Simulation summary

We ran TM on LaFAt2 (space group R3m) (remark: doubtful: it includes the strain energy of another functional's geometry) and found that its formation enthalpy is -2.52 eV per atom.

We ran HSE06 on Hf5MnFe4 (space group P4/mmm) (remark: doubtful: it includes the strain energy of another functional's geometry) and found that its formation enthalpy is 0.17 eV per atom.

When CsRb3Pd2H8 (space group P-4) is calculated with SevenNet-l3i5 (machine-learned potential), the formation enthalpy is -0.27 eV per atom.

We ran r2SCAN on Co2RhAg2Al5 (space group Amm2) and found that its formation enthalpy is -0.41 eV per atom.

We ran LDA on TaWO4 (space group Pmn21) (remark: doubtful: it includes the strain energy of another functional's geometry) and found that its formation enthalpy is -2.66 eV per atom.

We ran r2SCAN on Y4BiP3S4 (space group I-42m) and found that its formation enthalpy is -1.70 eV per atom.

We ran BEEF-vdW on BaSrRu2Ir2O12 (space group C2) (remark: doubtful: it includes the strain energy of another functional's geometry) and found that its formation enthalpy is -1.40 eV per atom.

We ran r2SCAN+D3(BJ)+SOC on Sr5N2S2 (space group C2/m) (remark: doubtful: it includes the strain energy of another functional's geometry) and found that its formation enthalpy is -1.49 eV per atom.